Calculated properties

formula; system; functional; remark; total electron-impact ionization cross section Q_ion(10 eV) [Å²]; total electron-impact ionization cross section Q_ion(12 eV) [Å²]; total electron-impact ionization cross section Q_ion(15 eV) [Å²]; total electron-impact ionization cross section Q_ion(20 eV) [Å²]; total electron-impact ionization cross section Q_ion(30 eV) [Å²]; total electron-impact ionization cross section Q_ion(50 eV) [Å²]
gaseous GaMe2(CH2Ph); name: (benzyl)dimethylgallium; binary-encounter-Bethe (BEB) theory on G0W0 levels//ωB97X-D3(BJ); not checked against measurements; 0.566; 1.79; 4.72; 10.7; 19.2; 25.7
gaseous MnMe2; name: dimethylmanganese; binary-encounter-Bethe (BEB) theory on G0W0 levels//ωB97X-D3(BJ); not checked against measurements; 0.207; 0.738; 2.06; 4.43; 7.63; 10.1
gaseous SiCl2(NEtMe); name: dichloro(ethylmethylamido)silicon; binary-encounter-Bethe (BEB) theory on G0W0 levels//ωB97X-D3(BJ); not checked against measurements; 0.282; 0.818; 3.05; 7.94; 14.8; 20.2
gaseous Ni(allyl)(hfac); name: (allyl)(hexafluoroacetylacetonato)nickel; binary-encounter-Bethe (BEB) theory on Hartree-Fock orbitals with an ωB97M-V threshold; "not checked against measurements; its ionization threshold is unsure"; 0.201; 0.728; 1.80; 4.55; 11.3; 19.2
gaseous MoCl4(PMe3); name: tetrachloro(trimethylphosphine)molybdenum; binary-encounter-Bethe (BEB) theory on G0W0 levels//ωB97X-D3(BJ); not checked against measurements; 0.271; 1.35; 5.44; 13.3; 23.7; 31.5
gaseous SeI4; name: selenium tetraiodide; binary-encounter-Bethe (BEB) theory on G0W0 levels//ωB97X-D3(BJ); not checked against measurements; 1.34; 4.67; 10.0; 16.8; 24.3; 27.9
gaseous LaCl2(NEt2); name: dichloro(diethylamido)lanthanum; binary-encounter-Bethe (BEB) theory on Hartree-Fock orbitals with an ωB97M-V threshold; not checked against measurements; 0.345; 0.906; 3.69; 9.07; 16.4; 22.7
gaseous InCl(OtBu); name: (tert-butoxo)chloroindium; binary-encounter-Bethe (BEB) theory on G0W0 levels//ωB97X-D3(BJ); not checked against measurements; 0.143; 0.825; 3.11; 7.80; 14.4; 19.9
gaseous SiF2I; name: difluoroiodosilyl radical; binary-encounter-Bethe (BEB) theory on G0W0 levels//ωB97X-D3(BJ); not checked against measurements; 0.0377; 0.612; 1.87; 3.94; 7.01; 9.34
gaseous PbMe4; name: tetramethyllead; binary-encounter-Bethe (BEB) theory on G0W0 levels//ωB97X-D3(BJ); "not checked against measurements; too low, as an outer core shell is left out"; 0.168; 1.17; 3.07; 7.45; 13.3; 17.3
gaseous TiCl3(Me-amd); name: trichloro(N,N'-dimethylacetamidinato)titanium; binary-encounter-Bethe (BEB) theory on G0W0 levels//ωB97X-D3(BJ); not checked against measurements; 0.121; 0.949; 4.46; 11.1; 20.3; 27.7
gaseous GaH(OMe); name: hydrido(methoxo)gallium; binary-encounter-Bethe (BEB) theory on G0W0 levels//ωB97X-D3(BJ); not checked against measurements; 0.208; 0.628; 1.52; 3.35; 5.87; 8.08
gaseous BHCl; name: chlorohydridoboron; binary-encounter-Bethe (BEB) theory on G0W0 levels//ωB97X-D3(BJ); not checked against measurements; 0.114; 0.319; 0.877; 2.29; 4.19; 5.60
gaseous Zr(iPr)(OMe)3; name: isopropyltrimethoxozirconium; binary-encounter-Bethe (BEB) theory on G0W0 levels//ωB97X-D3(BJ); not checked against measurements; 0.389; 1.57; 4.40; 10.8; 19.9; 27.5
gaseous RuOBr; name: bromooxoruthenium; binary-encounter-Bethe (BEB) theory on G0W0 levels//ωB97X-D3(BJ); "not checked against measurements; a ground state's spin is unsure"; 0.0927; 0.763; 2.42; 5.06; 8.34; 10.9
gaseous TaO(OH)2; name: dihydroxooxotantalum; binary-encounter-Bethe (BEB) theory on G0W0 levels//ωB97X-D3(BJ); not checked against measurements; 0.211; 0.475; 1.69; 3.86; 6.86; 9.52